Simulation summary

NaTl2IrCl6 in Fm-3m / r2SCAN+rVV10 / field gradient Vzz (Na): 0.00 ×10²¹ V/m² / field gradient Vzz (Tl): 0.00 ×10²¹ V/m² / field gradient Vzz (Ir): 0.00 ×10²¹ V/m² / field gradient Vzz (Cl): 18.4 ×10²¹ V/m² / field gradient's asymmetry (Cl): 0.00 / quadrupole coupling size (Cl): 36.3 MHz
Ti5Nb in Cmmm / r²SCAN / field gradient Vzz (Nb): 2.67 ×10²¹ V/m² / field gradient's asymmetry (Nb): 0.78 / quadrupole coupling size (Nb): 20.7 MHz / highest NQR line (Nb): 3.27 MHz
Cd2Ge7O16 in P-4b2 / r²SCAN / field gradient Vzz (Cd): -9.87 ×10²¹ V/m² / field gradient's asymmetry (Cd): 0.30
CaY2Au4Zn in R-3m / r²SCAN / field gradient Vzz (Ca): -0.98 ×10²¹ V/m² / field gradient's asymmetry (Ca): 0.00 / quadrupole coupling size (Ca): 0.970 MHz / highest NQR line (Ca): 0.208 MHz / field gradient Vzz (Y): 3.81 ×10²¹ V/m² / field gradient's asymmetry (Y): 0.00
EuPdIn4 in Cmcm / r²SCAN / field gradient Vzz (Eu): 8.33 ×10²¹ V/m² / field gradient's asymmetry (Eu): 0.13 / quadrupole coupling size (Eu): 182 MHz / highest NQR line (Eu): 54.4 MHz / field gradient Vzz (Pd): 1.76 ×10²¹ V/m² / field gradient's asymmetry (Pd): 0.21
SrCaGa2Sn2 in P63/mmc / r²SCAN / field gradient Vzz (Sn): -5.23 ×10²¹ V/m² / field gradient's asymmetry (Sn): 0.00
Ra2ScUO6 in Fm-3m / r2SCAN+U / field gradient Vzz (Ra): 0.00 ×10²¹ V/m² / field gradient Vzz (Sc): 0.00 ×10²¹ V/m² / field gradient Vzz (U): 0.00 ×10²¹ V/m² / field gradient Vzz (O): 0.035 ×10²¹ V/m² / field gradient's asymmetry (O): 0.00 / quadrupole coupling size (O): 0.021 MHz
KTlOs2O8 in C2/m / r²SCAN / field gradient Vzz (K): -2.51 ×10²¹ V/m² / field gradient's asymmetry (K): 0.10 / quadrupole coupling size (K): 3.66 MHz / highest NQR line (K): 1.83 MHz / field gradient Vzz (Tl): -6.41 ×10²¹ V/m² / field gradient's asymmetry (Tl): 0.14
AgCr2O6 in P-1 / r2SCAN+U / field gradient Vzz (Ag): -3.53 ×10²¹ V/m² / field gradient's asymmetry (Ag): 0.78
MoRhP2 in P63/mmc / r²SCAN / field gradient Vzz (Mo): -2.17 ×10²¹ V/m² / field gradient's asymmetry (Mo): 0.00 / quadrupole coupling size (Mo): 1.15 MHz / highest NQR line (Mo): 0.346 MHz / field gradient Vzz (Rh): -1.65 ×10²¹ V/m² / field gradient's asymmetry (Rh): 0.00
CuAgAu2 in Pmm2 / r²SCAN / field gradient Vzz (Cu): 0.64 ×10²¹ V/m² / field gradient's asymmetry (Cu): 0.12 / quadrupole coupling size (Cu): 3.40 MHz / highest NQR line (Cu): 1.70 MHz / field gradient Vzz (Ag): 1.77 ×10²¹ V/m² / field gradient's asymmetry (Ag): 0.62
Mg2Ir2In in P4/mbm / r²SCAN / field gradient Vzz (Mg): 2.25 ×10²¹ V/m² / field gradient's asymmetry (Mg): 0.53 / quadrupole coupling size (Mg): 10.8 MHz / highest NQR line (Mg): 3.09 MHz / field gradient Vzz (In): 31.1 ×10²¹ V/m² / field gradient's asymmetry (In): 0.00
Y3MgRhIr2Sn2 in Amm2 / r²SCAN / field gradient Vzz (Sn): 4.42 ×10²¹ V/m² / field gradient's asymmetry (Sn): 0.07
Mn3GeC in Cmcm / r²SCAN / field gradient Vzz (Ge): 8.97 ×10²¹ V/m² / field gradient's asymmetry (Ge): 0.66 / quadrupole coupling size (Ge): 42.5 MHz / highest NQR line (Ge): 6.83 MHz / field gradient Vzz (C): -0.80 ×10²¹ V/m² / field gradient's asymmetry (C): 0.39
Ba8RhPt2 in C2/m / r2SCAN+rVV10 / field gradient Vzz (Rh): 2.92 ×10²¹ V/m² / field gradient's asymmetry (Rh): 0.35
HfTeS in P3m1 / r2SCAN+rVV10 / field gradient Vzz (S): -0.15 ×10²¹ V/m² / field gradient's asymmetry (S): 0.00 / quadrupole coupling size (S): 0.250 MHz / highest NQR line (S): 0.125 MHz
YMgSb in I4/mmm / r2SCAN+rVV10 / field gradient Vzz (Sb): 2.03 ×10²¹ V/m² / field gradient's asymmetry (Sb): 0.00 / quadrupole coupling size (Sb): 26.6 MHz / highest NQR line (Sb): 7.98 MHz
AgInP2Se6 in P-31c / r2SCAN+rVV10 / field gradient Vzz (P): -0.22 ×10²¹ V/m² / field gradient's asymmetry (P): 0.00 / field gradient Vzz (Se): 42.5 ×10²¹ V/m² / field gradient's asymmetry (Se): 0.42
Na2CdIrF8 in Cmmm / r²SCAN / field gradient Vzz (Na): -0.55 ×10²¹ V/m² / field gradient's asymmetry (Na): 0.76 / quadrupole coupling size (Na): 1.37 MHz / highest NQR line (Na): 0.749 MHz / field gradient Vzz (Cd): -22.5 ×10²¹ V/m² / field gradient's asymmetry (Cd): 0.64
NiTi2O2(PO4)2 in P21/c / r2SCAN+U / field gradient Vzz (Ni): 1.59 ×10²¹ V/m² / field gradient's asymmetry (Ni): 1 / quadrupole coupling size (Ni): 6.21 MHz / highest NQR line (Ni): 3.58 MHz / field gradient Vzz (Ti): -5.27 ×10²¹ V/m² / field gradient's asymmetry (Ti): 0.39
Sc2SbSe in Pnma / r²SCAN / field gradient Vzz (Sb): -1.45 ×10²¹ V/m² / field gradient's asymmetry (Sb): 0.03 / quadrupole coupling size (Sb): 19.1 MHz / highest NQR line (Sb): 5.73 MHz / field gradient Vzz (Se): 3.10 ×10²¹ V/m² / field gradient's asymmetry (Se): 0.74
LaMg4Ru in Pmma / r²SCAN / field gradient Vzz (La): 21.0 ×10²¹ V/m² / field gradient's asymmetry (La): 0.16 / quadrupole coupling size (La): 105 MHz / highest NQR line (La): 22.3 MHz / field gradient Vzz (Ru): 14.5 ×10²¹ V/m² / field gradient's asymmetry (Ru): 0.23
Ba3(CN2)2 in Immm / r²SCAN / field gradient Vzz (C): -3.24 ×10²¹ V/m² / field gradient's asymmetry (C): 0.08 / field gradient Vzz (N): 1.61 ×10²¹ V/m² / field gradient's asymmetry (N): 0.93 / quadrupole coupling size (N): 0.796 MHz / highest NQR line (N): 0.781 MHz
Cs2MgZnF6 in R-3m / r²SCAN / field gradient Vzz (Mg): -0.016 ×10²¹ V/m² / field gradient's asymmetry (Mg): 0.00 / quadrupole coupling size (Mg): 0.075 MHz / highest NQR line (Mg): 0.022 MHz
Ac2RuO6 in P21/c / r²SCAN / field gradient Vzz (Ac): -18.0 ×10²¹ V/m² / field gradient's asymmetry (Ac): 0.49 / field gradient Vzz (Ru): -7.93 ×10²¹ V/m² / field gradient's asymmetry (Ru): 0.85 / quadrupole coupling size (Ru): 88.2 MHz / highest NQR line (Ru): 23.9 MHz
TiMo3Fe8 in P3m1 / r²SCAN / field gradient Vzz (Ti): 0.39 ×10²¹ V/m² / field gradient's asymmetry (Ti): 0.00 / quadrupole coupling size (Ti): 2.32 MHz / highest NQR line (Ti): 0.497 MHz
LiInSiF6 in P312 / r²SCAN / field gradient Vzz (Li): 0.031 ×10²¹ V/m² / field gradient's asymmetry (Li): 0.00 / quadrupole coupling size (Li): 0.030 MHz / highest NQR line (Li): 0.015 MHz / field gradient Vzz (In): -3.53 ×10²¹ V/m² / field gradient's asymmetry (In): 0.00
Ca2Ni2Si in Fdd2 / r²SCAN / field gradient Vzz (Ca): 3.41 ×10²¹ V/m² / field gradient's asymmetry (Ca): 0.96 / quadrupole coupling size (Ca): 3.36 MHz / highest NQR line (Ca): 0.650 MHz / field gradient Vzz (Ni): 3.59 ×10²¹ V/m² / field gradient's asymmetry (Ni): 0.79
Ba2Au2AsP in P-6m2 / r2SCAN+rVV10 / field gradient Vzz (Ba): -3.93 ×10²¹ V/m² / field gradient's asymmetry (Ba): 0.00 / quadrupole coupling size (Ba): 22.4 MHz / highest NQR line (Ba): 11.2 MHz / field gradient Vzz (As): -17.0 ×10²¹ V/m² / field gradient's asymmetry (As): 0.00
YScPdZn in P4mm / r²SCAN / field gradient Vzz (Y): -2.95 ×10²¹ V/m² / field gradient's asymmetry (Y): 0.00 / field gradient Vzz (Sc): 1.12 ×10²¹ V/m² / field gradient's asymmetry (Sc): 0.00 / quadrupole coupling size (Sc): 5.95 MHz / highest NQR line (Sc): 1.28 MHz
PdF2 in P3121 / r²SCAN / field gradient Vzz (F): 15.7 ×10²¹ V/m² / field gradient's asymmetry (F): 0.88
K3SbSeS3 in R3c / r2SCAN+rVV10 / field gradient Vzz (K): -2.19 ×10²¹ V/m² / field gradient's asymmetry (K): 0.37 / quadrupole coupling size (K): 3.19 MHz / highest NQR line (K): 1.63 MHz / field gradient Vzz (Sb): -0.63 ×10²¹ V/m² / field gradient's asymmetry (Sb): 0.00